Computed values

crystal & case & functional & remark & result \\
\hline
single Nb adatom on the Rh(100) surface & - & RPBE & the same calculation in r2SCAN+rVV10 missed its lab check on barriers; the adatom is metastable, as it's lower once it enters or rearranges the surface & hopping diffusion barrier in the easiest direction 1.020 eV; barrier for exchange with a surface atom 1.026 eV \\
C_i near the a-Al2O3/a-InGaZn4O7 interface & in amorphous Al2O3, 2.0 Å from interface 2, coordinated by 1 Al and 2 O in charge state +2 and by 2 Al and 1 O in charge state 0 & DFT-HSE06 & one site in one model; this method missed its lab check & isotropic C-13 hyperfine coupling of the atom with the most spin (charge state +1) 152.6 MHz \\
β-phase Si3N4 (10-10) surface functionalized with NH2 at 4.5 groups/nm² and NH at 4.5 groups/nm² & etch step (*N)3Si(NH2) + HCl(g) → (*N)3SiCl + NH3(g) (HCl replacing NH2), 1.32 nm² supercell & transition-state theory on HSE06-D3(BJ)//r²SCAN+rVV10 with a CCSD(T) cluster correction & r2SCAN+rVV10 missed its lab check on barriers; a higher saddle may lie on the way; a lower path may exist; the saddle covers only a later part of the step & log10 of the rate of crossing the barrier in s⁻¹ (from the gas at 1 Torr, per free site, 600 °C) 0.8 \\
α-quartz SiO2 & (Sn_Si + Li_i) complex, q = 0, S = 1/2, approximately C1 symmetry & DFT-HSE06 & - & net spin on all the Li atoms 0.00 electrons; net spin on all the O atoms 0.52 electrons; net spin on all the Si atoms 0.01 electrons; net spin on all the Sn atoms 0.47 electrons \\